Calculated properties

CaBiS₂Br (#12), substitutional chlorine on the sulfur site (ClS) (4-fold site), 1 in 12; r²SCAN+D3(BJ)-ATM; computed largest gap near EF 2.171 eV; computed ε(lowest unoccupied) − ε(highest occupied) 0.000 eV
HgZn3O4 (Pmn21), Al substituting for Hg, 1 in 4; DFT-HSE06; computed largest gap near EF 1.265 eV; computed ε(lowest unoccupied) − ε(highest occupied) 0.000 eV
MgZnTi₂O₆ (#146); PBEsol+U; average volume per atom 10.3 Å³/atom
Zr₃N₂ (#167); DFT-r2SCAN; cell parameter a 5.649 angstrom; length of lattice vector c 15.71 angstrom
dicobalt carbide (#58); DFT-r2SCAN; density of states within about 0.4 eV of the Fermi energy 0.989 states/eV per atom
HfTi₂Ga₂ (#127), substitutional mercury on the gallium site (HgGa), 12.5% Hg; r²SCAN+SOC (remark: doubtful: the cells may differ in a second way, such as a distortion that only some of them made, so their differences needn't come from the stated change); density of states within about 0.4 eV of the Fermi energy 0.962 states/eV per atom
Ni₅As (#12); PET-OMat-S (machine-learned potential); frequency of the lowest Γ-point optical mode (negative values denote imaginary frequencies) 80.62 cm-1
GaB3P4 (Amm2); DFT-PBEsol; density of states within about 0.4 eV of the Fermi energy 0.035 states/eV per atom; G_VRH 81.69 GPa; VRH Young's modulus 201.2 GPa; frequency of the highest optical mode at Γ in the computed cell 785.9 cm-1; GaP–BP mixing energy (P42/mnm endmembers as reference) 182.8 meV per atom; Poisson's ratio (Voigt–Reuss–Hill average) 0.231
NaLi₂CrO₄(100) surface (#121), 12.5 Å film; DFT-HSE06; E_vac − E_VBM 6.36 eV
LaCuO₃ (#40), substitutional barium on the lanthanum site (BaLa), 1 in 6; DFT-r2SCAN (remark: doubtful: it includes the strain energy of another functional's geometry); ΔE_sub 4.72 eV
MgSnN2 (Pna21), (100) surface, 14.8 Å film; HISS; conduction band minimum below the vacuum level 3.83 eV
Hf2TiInC (P2/m), Ga substituting for In, 1 in 6; DFT-PBEsol (remark: doubtful: it relaxed to a cell whose proportions differ from the given one's by over 8%); density of states within about 0.4 eV of the Fermi energy 0.601 states/eV per atom
RhPdZnGa (#99); DFT-PBEsol; bulk modulus 187 GPa
Hg₂ZnS₃ (#36); DFT-PBEsol; heat of formation -0.42 eV per atom
Co₂WSi₂(100) surface (#139), 3.5 Å film; DFT-r2SCAN; mean nearest-neighbor separation 2.306 angstrom; z_max − z_min of the slab's atomic positions 2.316 angstrom; minimum atomic pair distance r_min 2.256 angstrom
LaRhSn₂(100) surface (#63), 9.0 Å film; HSE12s; computed band gap 0.00 eV
La₂NiZn₃ (#25); HSEsol; density of states within about 0.4 eV of the Fermi energy 0.619 states/eV per atom
SrAg₂Te₂ (#139); DFT (LDA); mh* (harmonic average over directions) 0.368 mₑ; G_VRH 18.67 GPa; VRH Young's modulus 50.49 GPa; elastic stiffness constant C11 94.07 GPa; elastic stiffness constant C12 30.52 GPa
monoclinic gallium telluride, substitutional nickel on the gallium site (NiGa) (site 1 of 3), 1 in 18; HSE06+D3(BJ); largest single-site spin moment (m_max) 1.149 Bohr magnetons
NbMo6 (R-3m), (10-11) surface, 7.6 Å film; DFT-r2SCAN; mean nearest-neighbor separation 2.575 angstrom; z_max − z_min of the slab's atomic positions 6.514 angstrom; minimum atomic pair distance r_min 2.461 angstrom
Ba2Sr2Zn (I4/mmm); DFT-HSE06; density of states within about 0.4 eV of the Fermi energy 0.965 states/eV per atom
MnCoGa(110) surface (#107), 4.2 Å film; DFT-HSE06; density of states within about 0.2 eV of the Fermi energy 0.314 states/eV per atom; near-EF spin polarization 20.05 %; largest single-site spin moment (m_max) 3.895 Bohr magnetons
PbCl2-type calcium fluoride, substitutional barium on the calcium site (BaCa), 25% Ba; DFT-HSE06; computed largest gap near EF 9.101 eV; computed ε(lowest unoccupied) − ε(highest occupied) 9.101 eV [expt.: undoped CaF2 (Fm-3m): band gap 12.1 eV]
K₂B₂Se₇ (#2), neutral selenium interstitial (Seᵢ), 44-atom cell, from the pure elements; DFT-PBEsol; formation enthalpy 0.94 eV